β-Si3N4(0001) with NH2 and NH coverages of 6.0 and 6.0 nm⁻², etch step (*N)2(*NH)Si(SH) + HF(g) + H2O(g) → (*N)2SiF(SH) + *NH2 + H2O(g) (HF breaking the Si-N back bond (to *NH), with H2O as the proton's relay), 1.50 nm² cell | transition-state theory on r2SCAN+rVV10 (remark: this method missed its lab check on barriers; a higher saddle may lie on the way; a proton is already shared or passed in the adsorbed state; the path runs on past a lower adduct; the products lie above the transition state) | log10(k/s⁻¹) for barrier crossing from the adsorbed state at 25 °C: -24.6 | log10(k/s⁻¹) for barrier crossing from the adsorbed state at 250 °C: -8.6 | log10(k/s⁻¹) for barrier crossing from the adsorbed state at 600 °C: -0.2